First-principles data

double perovskite NbCoSr$_{2}$O$_{6}$ in Fm$\bar{3}$m, no. 225, Nb-site Hf, 1 in 4 | DD-PBE0 | computed largest energy gap near the Fermi level: 1.721 eV | computed gap between the highest occupied and lowest unoccupied levels: 0.000 eV
AgPd$_{3}$Ca$_{2}$As$_{4}$ in P$\bar{4}$m2, no. 115, neutral As-on-Ag antisite, 40-atom cell | mTASK | density of electronic states g(E) within roughly 0.4 eV on either side of the Fermi level: 0.314 states/eV per atom
YScO3 in R3, neutral O vacancy (site 1 of 2), 30-atom cell, from the pure elements | SevenNet-l3i5 (machine-learned potential) | defect formation energy: 6.90 eV
Cu$_{3}$CoY$_{4}$ in Pmm2, no. 25 | DFT-PBEsol | density of electronic states g(E) within roughly 0.4 eV on either side of the Fermi level: 0.829 states/eV per atom
CaSr$_{4}$Ba in P4/mmm, no. 123 | vdW-DF3-opt2 | density of electronic states g(E) within roughly 0.2 eV on either side of the Fermi level: 1.314 states/eV per atom
Al$_{5}$Cu$_{4}$Rh, (110)-oriented slab, about 9 Å thick ({310} on the underlying cubic axes), with Co for the outermost Cu | DFT-PBEsol (remark: doubtful) | maximum atom-resolved spin moment: 0.139 μB
TaW4Mo4, (100) film, about 10 Å thick (on the ordered crystal's own axes), with Cr for the outermost Mo | DFT-PBEsol | computed band gap E$_{g}$: 0.00 eV
ZnPdTi$_{2}$ in I4/mmm, no. 139, (100) face, 5.8 Å film | DFT-PBEsol | work function: 4.07 eV
Nb$_{13}$Ti$_{3}$ in Amm2, no. 38, Nb-site Hf (site 2 of 7), 3.85% Hf | DFT-HSE06 | density of electronic states g(E) within roughly 0.4 eV on either side of the Fermi level: 1.025 states/eV per atom
TaNbN in P21/m | PET-OMAD-S (machine-learned potential) | lowest optical phonon frequency at Γ (imaginary shown as negative): 94.98 cm⁻¹
orthorhombic diantimony trioxide in Pccn, no. 56, (001) face, 10.8 Å film | r²SCAN+D3(BJ) | E$_{vac}$ − E$_{CBM}$: 3.29 eV
ZnHg2Se3 in Cm | DFT-HSE06 | computed band gap E$_{g}$: 0.55 eV